monoclinic HfO2 [P2_1/c], In(Hf)–Sc(Hf) center by HSE06 hybrid DFT (remark: the host may rearrange around In_Hf–Sc_Hf(+1); shallow levels aren't counted) → highest stable charge 1 e
SmTl [Pm-3m], (110) surface, ending in SmTl over SmTl by r2SCAN meta-GGA → surface energy 0.86 J/m2
InAlN (25% In) [P6_3mc], substitutionally disordered alloy by r2SCAN meta-GGA → volume 11.6 Å³/atom
HfZrO4 [Pc], vacancy of Hf next to interstitial H, an ordered alloy by PBE0 (remark: v_Hf–H_i(-5) may not be converged; v_Hf can rearrange into a lower defect) → binding energy (positive if they attract) (v_Hf(-4) + H_i(-1) → v_Hf–H_i(-5)) 0.18 eV
ZnGa2GeN4 [I-42m], Li on Zn's site, in equilibrium with the phases into which the crystal would decompose by r²SCAN with HSE06 band edges (remark: further charges may be stable) → formation energy with Fermi level in mid gap 1.26 eV
triclinic CaGe2O5, point defect Fe(Ge), site 1b at 0 0 0.5 by r²SCAN with HSE06 band edges → transition level above valence band (+1/0) 1.27 eV, transition level below conduction band (+1/0) 3.35 eV, transition level above valence band (0/-1) 2.32 eV, transition level below conduction band (0/-1) 2.30 eV
B-type AlP3O9 [P21/c], (100) surface, ending in 2 O over Al, from the bulk band edges by HSE06 hybrid DFT → electron affinity 1.28 eV
SrCaSn2O6 [Pmn21], (010) surface, ending in 2 O over Ca by r2SCAN meta-GGA → outer atoms move out from slab middle (O) -0.21 Å
o'-P2O5, point defect N(O), site 4c at 0.23 0.25 0.01 by r²SCAN+rVV10 with HSE06 band edges (remark: further charges may be stable) → zero phonon line (electron capture at charge 0) 5.13 eV, relaxation energy (electron capture at charge 0) 1.22 eV, mean phonon energy (electron capture at charge 0) 99 meV, lower bound on the Huang Rhys factor (electron capture at charge 0) 12.3, classical barrier to nonradiative capture (electron capture at charge 0) 3.12 eV, emission peak if radiative (electron capture at charge 0) 3.91 eV
TaFeB [P-62m], (10-10) surface plane, top layer a half-occupied layer of Fe, then B by r2SCAN meta-GGA → work function 4.45 eV
Zr2MoO6 [P-1], (01-1) surface plane, top layer O, then O and Zr2MoO2 by r²SCAN+U → calculated gap at face 0.74 eV
eta-carbide-type Zr4Pd2O, (110) surface plane, top layer Zr3Pd2O, then Zr2Pd by r2SCAN meta-GGA → work function 3.46 eV
Cr2(SO4)3 [R-3], (0001) surface plane, top layer CrO3, then 3 O, from the bulk band edges by HSE06 hybrid DFT → electron affinity 4.50 eV
ZnBeGe2N4 [I-4], point defect Be(Zn), in equilibrium with the phases into which the crystal would decompose by r²SCAN with HSE06 band edges (remark: Its formation energy is below zero at every Fermi level, so either the crystal takes up this defect in bulk, or a competing phase that would limit it isn't listed) → formation energy with Fermi level at valence band top (charge 0) -0.11 eV
ordered Mg0.5Zn0.5F2 [C2/m] by r²SCAN+rVV10 → energy above hull 122 meV/atom, cohesive energy 4.30 eV/atom, density 3.92 g/cm³
diamond cubic Si [Fd-3m], Zn on Si's site next to interstitial Cr by HSE06 hybrid DFT → net spin moment (charge +1) 3 μB, net spin moment (charge 0) 4 μB, net spin moment (charge -1) 5 μB
defect chalcopyrite CdAl2Te4 [I-4], interstitial Te by r²SCAN+rVV10 with HSE06 band edges (remark: further charges may be stable) → transition level above valence band (+2/+1) 0.64 eV, transition level below conduction band (+2/+1) 1.94 eV, transition level above valence band (+1/0) 0.70 eV, transition level below conduction band (+1/0) 1.88 eV, transition level above valence band (0/-2) 2.18 eV, transition level below conduction band (0/-2) 0.39 eV
ScGaO3 [P6_3cm], (11-20) surface plane, top layer Ga3O5, then O, from the bulk band edges by r2SCAN meta-GGA → electron affinity 2.86 eV
BeZnSi2P4 [I-4], point defect Al(Be), in the growth that favours it most by r²SCAN with HSE06 band edges → formation energy with Fermi level in mid gap -0.04 eV
Bi2MgO4 [C2/m], (001) surface plane, top layer O, then Bi by r2SCAN meta-GGA → outer atoms move out from slab middle (O) -0.01 Å
ThNI [P4/nmm], point defect Te(I) by r²SCAN+rVV10 with HSE06 band edges → unpaired electrons (charge +3) 0.00, unpaired electrons (charge 0) 1, unpaired electrons (charge -1) 0.00
MgCdTe2 [R3m], Cr on Mg's site by HSE06 hybrid DFT → transition level above valence band (+1/0) 0.17 eV, transition level below conduction band (+1/0) 2.05 eV, transition level above valence band (0/-1) 1.61 eV, transition level below conduction band (0/-1) 0.60 eV
BaCe2ZnS5 [I4/mcm], (112) surface plane, top layer a half-occupied layer of Zn2S2, then S, from the bulk band edges by r2SCAN meta-GGA → ionization energy 4.53 eV
Ba3Sr4O7 [Immm] by r²SCAN with HSE06 band edges (remark: only lower bounds) → p type limit above valence band 0.25 eV, n type limit below conduction band -0.01 eV